First-principles data

[GGA-PBEsol] PtCu(20-21) slab [P-6m2]: specific surface energy = 1.97 J m⁻²
[r²SCAN] CaRu2Ge2(001) slab [I4/mmm], alternative termination: specific surface energy = 1.18 J m⁻²
[r²SCAN] YIn7Ge7O24(CO4) [P1], (1-10) surface: specific surface energy = 1.05 J m⁻²
[r²SCAN] Mg3GeN [Pm-3m], (210) surface: specific surface energy = 1.00 J m⁻²